{"compound": "low-density a-InGaZnO4 model with ρ = 5.53 g·cm⁻³", "system": "O atom (bonded to 1 In and 2 Ga; 2.64 Å from the defect) at an O vacancy (charge 0; the missing O was bonded to 2 In and 1 Ga; nearest metals Ga at 1.8 Å, In at 1.8 Å, In at 2.7 Å, Ga at 2.9 Å and Zn at 3.3 Å)", "method": "HSE06 on r²SCAN geometries", "remark": "such values missed their lab check; a learned potential made the glass", "oxygen-17 quadrupolar coupling C_Q [MHz]": 5.75}